First-principles data

When hexagonal Mo5Ge3 (P6_3/mcm) is calculated with PBE, the ΔE_f is -0.01 eV per atom.
We ran HSE06 on defect pyrochlore AgSbO3 and found that its ΔE_f is -1.02 eV per atom.